## Ti<sub>4</sub>V<sub>7</sub>WO<sub>28</sub> in #146
DFT-r2SCAN results
calculated band gap: 0.00 eV

## Y3Ni7B2 in P63/mmc
DFT-r2SCAN results
density: 7.38 g/cm³
energy above competing phases: -13 meV/atom
cohesive energy: 5.25 eV/atom
states at Fermi level: 0.49 per eV per atom

## HfTaV<sub>4</sub> in #216
DFT-r2SCAN results
remark: the magnetic order is undecided
largest atomic moment: 0.30 μB
magnetisation: 0.24 T
size of the spin polarisation at Fermi level: 56 %
lead of parallel spins over the best other order: 1 meV per magnetic atom

## Ti<sub>3</sub>Si in #63, neutral titanium vacancy (V<sub>Ti</sub>)
DFT-PBEsol results
change of the net moment by a vacancy: 0.00 μB

## ZnWO4 in P2/c
r2SCAN, from the elastic constants results
longitudinal sound speed of a polycrystal: 5.48 km/s
shear sound speed of a polycrystal: 2.67 km/s
Debye temperature from the elastic constants: 398 K

## NbSeOF<sub>7</sub> in #62
r2SCAN+rVV10 results
density: 3.62 g/cm³
energy above competing phases: -10 meV/atom
cohesive energy: 4.47 eV/atom

## DyPtAs in #194
DFT-r2SCAN results
density: 11.97 g/cm³
energy above competing phases: -17 meV/atom
states at Fermi level: 0.22 per eV per atom

## NaSr<sub>3</sub>Be<sub>3</sub>(BO<sub>3</sub>)<sub>3</sub>F<sub>4</sub> in #160
DFT-HSE06 results
calculated least direct gap: 6.80 eV

## Th<sub>2</sub>Co<sub>2</sub>Tl in #127
DFT-r2SCAN results
shear modulus: 30 GPa
Young's modulus: 83 GPa

## Ba<sub>3</sub>LaS<sub>4</sub> in #13
r2SCAN+rVV10 results
bulk modulus: 55 GPa

## Hf<sub>3</sub>Ru<sub>4</sub>In in #166
DFT-r2SCAN results
shear modulus: 97 GPa
Young's modulus: 252 GPa

## V2O5 in P-3m1, (10-10) surface
r2SCAN+U results
adsorption energy of H on an anion: -0.58 eV